Computed values

According to DFT-PBEsol, the (103) surface of PaV2Si2C (space group P4/mmm) has a work function Φ of 3.57 eV.
According to DFT-r2SCAN, the (10-10) face of Ni5BeGe3 (space group P63/mcm, No. 193) (spin-unpolarized) has a work function Φ of 4.91 eV.
According to DFT-r2SCAN, the (010) face of FeNiSn (space group Cmcm, No. 63) has a work function Φ of 4.74 eV.
At the DFT-PBEsol level, the (110) face of VW4Ge2Si (space group I4/mcm, No. 140) shows a work function Φ of 4.77 eV.
According to r²SCAN+rVV10, the (210) face of Ir2As (space group Fm-3m, No. 225) has a work function Φ of 5.26 eV.
At the DFT-r2SCAN level, the (112) face of Ni3Pd4 (space group C2/m, No. 12) shows a work function Φ of 4.79 eV.
At the DFT-r2SCAN level, the (11-20) face of Pt3Au3Zn2Al4 (space group P-3m1, No. 164) shows a work function Φ of 4.84 eV.
According to DFT-r2SCAN, the (110) face of PrNiSn3 (space group Cmmm, No. 65) (spin-unpolarized) has a work function Φ of 4.20 eV.